Computed values

According to r²SCAN, hexagonal FeGe(10-13) has a surface energy per unit area of 1.36 J/m².
At the r²SCAN level, a (001) slab of monoclinic Ta<sub>2</sub>Cr<sub>2</sub>C<sub>3</sub> (tantalum chromium carbide) in C2/m shows a surface energy per unit area of 2.08 J/m².
According to r²SCAN, a (114) slab of orthorhombic Sr<sub>3</sub>Zn<sub>4</sub>Ge<sub>4</sub> (strontium zinc germanide) in Immm has a surface energy per unit area of 0.79 J/m².
According to r²SCAN, tetragonal Hf-Sn compound Hf<sub>3</sub>Sn<sub>2</sub>(100) in P4/mbm has a surface energy per unit area of 1.55 J/m².
According to r²SCAN+rVV10, a (02-21) slab of trigonal InSnSb (indium tin antimonide) in P3m1 has a surface energy per unit area of 0.56 J/m².
According to r²SCAN+rVV10, the (101) surface of SrYPd2 in P21/m has a surface energy per unit area of 0.97 J/m².
At the r²SCAN level, a (001) slab of tetragonal ThRu<sub>2</sub>Si<sub>2</sub> (thorium ruthenium silicide) in I4/mmm (another termination) shows a surface energy per unit area of 1.78 J/m².
At the r²SCAN+rVV10 level, paraelectric ISSb(101) shows a surface energy per unit area of 0.20 J/m².
At the r²SCAN level, cubic Ag<sub>3</sub>Ge<sub>2</sub>P<sub>6</sub>Sn<sub>3</sub>(111) in I-43m (remark: may be polar) shows a surface energy per unit area of 0.75 J/m².
According to r²SCAN, triclinic Mg-Ag-Ga compound Mg<sub>2</sub>Ag<sub>6</sub>Ga<sub>3</sub>(11-3) in P-1 (remark: perhaps lowered by a distortion) has a surface energy per unit area of 0.84 J/m².
At the r²SCAN level, monoclinic Lu<sub>11</sub>O<sub>48</sub>PdY<sub>12</sub>(001) in Cm shows a surface energy per unit area of 1.01 J/m².
According to r²SCAN, tetragonal O<sub>4</sub>Sb<sub>2</sub>Zn(100) in P4<sub>2</sub>/mbc has a surface energy per unit area of 0.37 J/m².
At the r²SCAN level, a (101) slab of tetragonal ErPt<sub>2</sub>Si<sub>2</sub> (erbium platinum silicide) in P4/nmm shows a surface energy per unit area of 1.47 J/m².
According to r²SCAN, the (10-11) surface of SrPd5 in P6/mmm has a surface energy per unit area of 1.44 J/m².
At the r²SCAN+rVV10 level, monoclinic As<sub>3</sub>Mg<sub>2</sub>PPb<sub>2</sub>(100) in C2 shows a surface energy per unit area of 0.63 J/m².
According to r²SCAN, a (001) slab of tetragonal Na<sub>2</sub>CaSnS<sub>4</sub> (sodium calcium tin sulfide) in I-4 has a surface energy per unit area of 0.49 J/m².
At the r²SCAN+D4 level, a (010) slab of orthorhombic TiSe<sub>5</sub> (titanium selenide) in Cmcm shows a surface energy per unit area of 0.12 J/m².
According to r²SCAN, a (101) slab of tetragonal Zr<sub>3</sub>Sb (zirconium antimonide) in I-4 has a surface energy per unit area of 1.60 J/m².
According to r²SCAN+rVV10, the (20-1) surface of Nb2PdTe6 in C2/m has a surface energy per unit area of 0.26 J/m².
At the r²SCAN+U+rVV10 level, orthorhombic NiO<sub>3</sub>Te(001) in Pnma shows a surface energy per unit area of 0.69 J/m².
According to r²SCAN, a (101) slab of monoclinic Sc<sub>3</sub>S<sub>4</sub> (scandium sulfide) in C2/m has a surface energy per unit area of 0.63 J/m².
At the r²SCAN level, tetragonal Sc-Tl-Ga compound Sc<sub>5</sub>TlGa<sub>2</sub>(001) in I4/mcm shows a surface energy per unit area of 1.33 J/m².
At the r²SCAN level, a (0001) slab of rhombohedral Y<sub>3</sub>MoO<sub>6</sub> (yttrium molybdenum oxide) in R-3 (remark: may be polar) shows a surface energy per unit area of 1.43 J/m².
At the r²SCAN+rVV10 level, a (100) slab of tetragonal RbAlTe<sub>2</sub> (rubidium aluminum telluride) in I4/mcm shows a surface energy per unit area of 0.31 J/m².
At the r²SCAN level, a (101) slab of orthorhombic Ba<sub>2</sub>CoO<sub>4</sub> (barium cobalt oxide) in Pnma shows a surface energy per unit area of 0.74 J/m².
According to r²SCAN, cubic Fe-Pd compound Fe<sub>3</sub>Pd(211) in Fm-3m has a surface energy per unit area of 2.16 J/m².
At the r²SCAN level, the (221) surface of La3GaO6 in Cmc21 shows a surface energy per unit area of 0.97 J/m².
According to r²SCAN, tetragonal As<sub>16</sub>Be<sub>8</sub>Ge<sub>7</sub>Pt(101) in I-4 has a surface energy per unit area of 0.96 J/m².
According to r²SCAN, a (221) slab of tetragonal Fe<sub>2</sub>RhB<sub>2</sub> (iron rhodium boride) in P4/mbm has a surface energy per unit area of 2.33 J/m².
According to r²SCAN+rVV10, tetragonal AgCu<sub>2</sub>GeTe<sub>4</sub>(211) in I-42m has a surface energy per unit area of 0.56 J/m².
At the r²SCAN level, hexagonal Y-Ag compound Y<sub>7</sub>Ag<sub>3</sub>(21-31) in P6<sub>3</sub>mc shows a surface energy per unit area of 1.04 J/m².
At the r²SCAN level, a (041) slab of orthorhombic TaTe<sub>5</sub> (tantalum telluride) in Cmcm shows a surface energy per unit area of 0.06 J/m².